Calculations on Ti₃ZnN (space group Pm3̄m) with r2SCAN yield a majority-minus-minority spin polarisation of the current of 0.00 %, a smallest unscreened plasma frequency for any polarisation direction of 3.12 eV, a highest Drude plasma frequency along any direction of 3.12 eV, a resistivity–mean free path product of 14.9 10⁻¹⁶ Ω m², a resistivity × electron MFP, best axis of 14.9 10⁻¹⁶ Ω m² and a ρλ along the worst axis of 14.9 10⁻¹⁶ Ω m².
With PBEsol, we obtain for Lu₅Co₃ (space group P4/ncc) a majority-minus-minority spin polarisation of the current of 0.00 %.
With r2SCAN, we obtain for AlB2-type ZrB₂ (space group P6/mmm) a majority-minus-minority spin polarisation of the current of 0.00 %, a smallest unscreened plasma frequency for any polarisation direction of 4.44 eV, a highest Drude plasma frequency along any direction of 4.61 eV, a resistivity–mean free path product of 23.1 10⁻¹⁶ Ω m², a resistivity × electron MFP, best axis of 22.5 10⁻¹⁶ Ω m² and a ρλ along the worst axis of 24.2 10⁻¹⁶ Ω m².
Calculations on CrB-type YSi with r2SCAN yield a majority-minus-minority spin polarisation of the current of 0.00 %, a smallest unscreened plasma frequency for any polarisation direction of 2.09 eV, a highest Drude plasma frequency along any direction of 5.63 eV, a resistivity–mean free path product of 17.7 10⁻¹⁶ Ω m², a resistivity × electron MFP, best axis of 8.2 10⁻¹⁶ Ω m² and a ρλ along the worst axis of 57.3 10⁻¹⁶ Ω m².
With r2SCAN, we obtain for Ti₂Ni₂In (space group P4/mbm) a majority-minus-minority spin polarisation of the current of 0.00 %, a smallest unscreened plasma frequency for any polarisation direction of 2.06 eV, a highest Drude plasma frequency along any direction of 5.24 eV, a resistivity–mean free path product of 15.6 10⁻¹⁶ Ω m², a resistivity × electron MFP, best axis of 7.3 10⁻¹⁶ Ω m² and a ρλ along the worst axis of 35.9 10⁻¹⁶ Ω m².
Calculations on CuIn (space group P6₃/mmc) with r2SCAN+rVV10 yield a majority-minus-minority spin polarisation of the current of 0.00 %, a Fermi velocity (RMS average) of 11.50 10⁵ m/s, a smallest unscreened plasma frequency for any polarisation direction of 8.98 eV, a resistivity–mean free path product of 7.4 10⁻¹⁶ Ω m², a resistivity × electron MFP, best axis of 6.8 10⁻¹⁶ Ω m² and a ρλ along the worst axis of 7.7 10⁻¹⁶ Ω m².
Calculations on MgIn₃N₄ (space group P4̄3m) with r2SCAN+rVV10 yield a majority-minus-minority spin polarisation of the current of 0.00 %, a Fermi velocity (RMS average) of 3.05 10⁵ m/s, a smallest unscreened plasma frequency for any polarisation direction of 2.89 eV, a resistivity–mean free path product of 18.6 10⁻¹⁶ Ω m², a resistivity × electron MFP, best axis of 18.6 10⁻¹⁶ Ω m² and a ρλ along the worst axis of 18.6 10⁻¹⁶ Ω m².
With r2SCAN, we obtain for ScHf3N4 (space group Pm-3m) a majority-minus-minority spin polarisation of the current of 0.00 %, a smallest unscreened plasma frequency for any polarisation direction of 8.03 eV, a highest Drude plasma frequency along any direction of 8.03 eV, a resistivity–mean free path product of 8.3 10⁻¹⁶ Ω m², a resistivity × electron MFP, best axis of 8.3 10⁻¹⁶ Ω m² and a ρλ along the worst axis of 8.3 10⁻¹⁶ Ω m².
Calculations on Ta₃ReC₂ (space group P4mm) with r2SCAN yield a majority-minus-minority spin polarisation of the current of 0.00 %, a smallest unscreened plasma frequency for any polarisation direction of 5.29 eV, a highest Drude plasma frequency along any direction of 5.33 eV, a resistivity–mean free path product of 9.9 10⁻¹⁶ Ω m², a resistivity × electron MFP, best axis of 9.6 10⁻¹⁶ Ω m² and a ρλ along the worst axis of 10.0 10⁻¹⁶ Ω m².
Calculations on Ti₆Sn₂O (space group P3̄m1) with r2SCAN yield a majority-minus-minority spin polarisation of the current of 0.00 %, a smallest unscreened plasma frequency for any polarisation direction of 1.78 eV, a highest Drude plasma frequency along any direction of 2.40 eV, a resistivity–mean free path product of 24.0 10⁻¹⁶ Ω m², a resistivity × electron MFP, best axis of 16.5 10⁻¹⁶ Ω m² and a ρλ along the worst axis of 31.0 10⁻¹⁶ Ω m².
With r2SCAN+rVV10, we obtain for Sc15Os5C19 (space group P-1) a majority-minus-minority spin polarisation of the current of 0.00 %, a Fermi velocity (RMS average) of 2.68 10⁵ m/s, a smallest unscreened plasma frequency for any polarisation direction of 0.79 eV, a resistivity–mean free path product of 37.8 10⁻¹⁶ Ω m², a resistivity × electron MFP, best axis of 15.1 10⁻¹⁶ Ω m² and a ρλ along the worst axis of 185.4 10⁻¹⁶ Ω m².
Calculations on Ta₂NbB₂ (space group Cmmm) with r2SCAN yield a majority-minus-minority spin polarisation of the current of 0.00 %, a smallest unscreened plasma frequency for any polarisation direction of 4.13 eV, a highest Drude plasma frequency along any direction of 5.39 eV, a resistivity–mean free path product of 15.5 10⁻¹⁶ Ω m², a resistivity × electron MFP, best axis of 11.7 10⁻¹⁶ Ω m² and a ρλ along the worst axis of 18.6 10⁻¹⁶ Ω m².
Calculations on MoP (space group P-6m2) with r2SCAN yield a majority-minus-minority spin polarisation of the current of 0.00 %, a smallest unscreened plasma frequency for any polarisation direction of 5.21 eV, a highest Drude plasma frequency along any direction of 6.06 eV, a resistivity–mean free path product of 11.4 10⁻¹⁶ Ω m², a resistivity × electron MFP, best axis of 9.2 10⁻¹⁶ Ω m² and a ρλ along the worst axis of 12.9 10⁻¹⁶ Ω m².